Crystal, Space group, Method, Result
Ca3Al2Sn3, Pnma, r²SCAN, N(EF) including spin-orbit coupling 0.06 per eV per atom
MgNiMnO(PO4)2, Pnma, HSE, calculated smallest direct gap 2.22 eV
Zr3Fe8Ir, R3m, r²SCAN, Zr 4d contribution to N(EF) in states per eV per Zr atom 0.65; Fe 3d contribution to N(EF) in states per eV per Fe atom 0.59; Ir 5d contribution to N(EF) in states per eV per Ir atom 0.69
Li4CrWPo2O12, P1, r²SCAN, dNN(Cr–O) 1.61 Å; dNN(W–O) 1.79 Å; dNN(Li–O) 1.88 Å; dNN(Po–O) 2.00 Å
CaRh3SnGe, P-6m2, r²SCAN, N(EF) including spin-orbit coupling 0.40 per eV per atom
A15 Ti3Pt, -, r²SCAN, magnetic moment per atom 0.12 μ_B/atom
La6Ru2Zn, C2/m, r²SCAN, La 5d orbital occupancy per atom 2.3; occupied La 5d band centre relative to EF -1.47 eV; La 4f orbital occupancy per atom 0.2; occupied La 4f band centre relative to EF -1.46 eV; Ru 4d orbital occupancy per atom 7.3; occupied Ru 4d band centre relative to EF -2.12 eV
Mg3Ni2IrIn3, P-62m, r²SCAN, imaginary part of the interband dielectric function at 3 eV 18; imaginary part of the interband dielectric function at 5 eV 6.2
YAgF4, I4_1md, r²SCAN, formation enthalpy -3.25 eV per atom
LaMg4Zn2, Cmmm, r²SCAN, density of states at the Fermi energy 0.55 per eV per atom
Ca2Pd3PtAs4, P-4m2, r²SCAN, L* (CIELAB colour) 78; CIE a* 3; CIELAB yellow-blue coordinate b* 24; CIELAB chroma C* 24
Y3Rh9Sn3Ge2, P-62m, r²SCAN, reflectivity (450 nm) 47 %; reflectivity (550 nm) 52 %; reflectivity (633 nm) 56 %; reflectivity (650 nm) 56 %
AgUBr6, C2, r2SCAN+rVV10 shifted to the HSE06 gap, static refractive index n(0) 2.18; electronic dielectric constant 4.77; n(589 nm) 2.50; optical birefringence (λ → ∞) 0.084; double refraction for 589 nm light 0.232; lowest photon energy with direct absorption coefficient α_dir ≥ 1 μm⁻¹ 2.33 eV
CuIrS2, R-3m, r²SCAN, cohesive energy with SOC 4.42 eV per atom
Sr3Ni2P3, Cmcm, r²SCAN, Sr 4d contribution to N(EF) in states per eV per Sr atom 0.13; Ni 3d contribution to N(EF) in states per eV per Ni atom 0.57; P 3p contribution to N(EF) in states per eV per P atom 0.24
Mg5TiAu6, Immm, r²SCAN, shear modulus 37.8 GPa; E 100 GPa; Poisson's ratio 0.33; crystal density 10.7 g/cm^3; bulk modulus −V(∂P/∂V) 96.7 GPa; AU 1.3